Simulation summary

Q: What does PBEsol + Kubo-Greenwood give for randomly distributed Si_Ta substitutional defects in TaN (space group Fm-3m) (12% of Ta sites, equivalent to 5.8 per 100 total lattice sites, no thermal vibrations, isotropic average) (remark: not checked against measurements; the perfect host distorts too; part may come from the host's own distortion; many defects may have changed form on relaxing)?
A: The residual electrical resistivity is 120 μΩ cm and the residual resistivity per unit defect concentration is 21 μΩ cm per % of sites.

Q: What does r²SCAN + Kubo-Greenwood on PBEsol geometries give for randomly distributed Rh_Si substitutional defects in RhSi (space group Pnma) (12% of Si sites, equivalent to 6.0 per 100 total lattice sites, no thermal vibrations, isotropic average) (remark: not checked against measurements; the host has few or slow carriers, so it may be off severalfold; many defects may have changed form on relaxing; a cell changed shape, which a film might not allow)?
A: The residual electrical resistivity is 251 μΩ cm and the residual resistivity per unit defect concentration is 42 μΩ cm per % of sites.

Task: estimate the r²SCAN + Kubo-Greenwood on PBEsol geometries result for anti-site disordering in NiSi2 (space group Fm-3m) (LRO parameter 0.89, ordered = 1, random = 0, no phonons, orientation-averaged) (remark: not checked against measurements; over 15% unsure, as the sampled cells differ).
Answer: residual electrical resistivity 67.8 μΩ cm

Q: What does LDA + Kubo-Greenwood on PBEsol geometries give for CuAl (amorphous) (generated by the melt-quench method, ionic motion neglected) (remark: the same calculation in r2SCAN missed its lab check on glasses; a learned potential made the glass)?
A: The ρ0 is 64.5 μΩ cm.